DFT results

compound; system; method; remark; mean bond distance between the indium atom and its first neighbours [angstrom]; smallest first-neighbour distance around indium [angstrom]; longest In nearest-neighbor bond length [angstrom]; In off-centering distance [angstrom]; avg. NN bond length of the replaced host atom (undoped) [angstrom]; average relative change in lattice parameter for an unconstrained cell [%]
4H-SiC (P63mc) with In on 6.25% of the Si sites (3.0×10²¹ cm⁻³); periodic array of neutral dopants, site beside 4 C (hexagonal), at the undoped r2SCAN lattice, site symmetry 3m; DFT-r2SCAN; "not checked against measurements; another form is close in energy, and other methods may prefer it"; 2.099; 2.090; 2.102; 0.04; 1.888; 1.066